crystal	symmetry	system	method	remark	result
Zr4Cu	I4/mmm	-	SG4	-	density of states within about 0.2 eV of the Fermi energy 0.818 states/eV per atom
CdHfN2	#122	-	r2SCAN	-	lowest zone-center optical phonon frequency (negative if imaginary) 103.0 cm-1; ε∞ (isotropic average) 6.196; direction-averaged n(0) 2.489; birefringence Δn (ne − no) 0.029
CoNi2Ga3	#123	at 8 GPa	OFR2	-	density of states within about 0.2 eV of the Fermi energy 0.493 states/eV per atom
Hg2ZnSeTe2	I-4m2	-	LDA	without LO-TO splitting	highest phonon wavenumber at q = 0 (without LO–TO splitting) 187 cm-1